Computed values

## ordered Mg₀.₇₅Zn₀.₂₅O [Pm3̄m, No. 221], N_O (next to 4 Mg and 2 Zn), N doping level: 3.12%
DFT-LDA results
remark: doubtful: the moment doesn't fit the electron count, so bands are partly filled on this k-mesh
calculated widest band gap in the vicinity of the Fermi level: 1.785 eV
calculated HOMO-LUMO gap: 0.000 eV